First-principles data

Pb2HgSn3S6 in P-31m; HSE06; density of states within about 0.4 eV of the Fermi level: 0.125 states/eV per atom; highest zone-centre vibration of the computed cell: 225.2 cm⁻¹
AlGaSc in P4/nmm; r2SCAN; density of states within about 0.2 eV of the Fermi level: 0.611 states/eV per atom; Drude plasma energy (mean over directions): 4.229 eV; Drude plasma energy (along c): 3.285 eV; resistivity times mean free path, ρλ (mean over directions): 13.02 10⁻¹⁶ Ω m²; resistivity times mean free path, ρλ (in the basal plane): 11.21 10⁻¹⁶ Ω m²; resistivity times mean free path, ρλ (along c): 19.20 10⁻¹⁶ Ω m²
Co2FeLa in R-3m; optB86b-vdW; net magnetic moment: 0.92 μB per atom
InKCl3 in R3, -0.5% equibiaxial strain in (0001); r2SCAN; energy relative to the unstrained cell: 0.088 meV/atom; mean in-plane stress, positive in tension: -0.102 GPa
Ba2GeTe2F2 in P-4m2; PET-MAD-S 1.6 (machine-learned potential); formation energy: -2.38 eV per atom
SnSeTe in P-3m1; rev-vdW-DF2; lowest optical phonon at the zone centre (negative if imaginary): 35.76 cm⁻¹
GeSi6C in R3m, pressure: 15 GPa; SCAN; density of states within about 0.2 eV of the Fermi level: 0.045 states/eV per atom
SnCuLa3Se7 in P6_3, -1.2% equibiaxial strain in (0001); mBEEF; calculated band gap: 1.58 eV
SnCa2O4 in Pbam, +1.5% equibiaxial strain in (001); optB88-vdW; calculated band gap: 2.91 eV [measured: unstrained SnCa2O4 (Pbam): band gap = 5.05 eV]
GaInCr2O8 in Imm2, at the lattice parameters of Mo2InGaO8; r2SCAN; lowest optical phonon at the zone centre (negative if imaginary): -310.4 cm⁻¹
AlScN2 in R3m, +2% equibiaxial strain in (0001); HSE06; calculated band gap: 4.14 eV
Zr2RuAl3 in R-3m; HSE06; elastic constant C33: 289.8 GPa; elastic constant C44: 100.5 GPa; Poisson's ratio (Hill average): 0.251; longitudinal speed of sound in a polycrystal: 6.690 km/s; transverse speed of sound in a polycrystal: 3.856 km/s; elastic Debye temperature: 496.0 K